At the DFT-PBEsol level, HfVTi2O8 (space group Cmm2) shows a longest distance from Hf to its first shell of neighbours of 2.072 Å.

According to r2SCAN+rVV10, an isolated sheet of WSTe (remark: doubtful) has an electron affinity of 3.11 eV.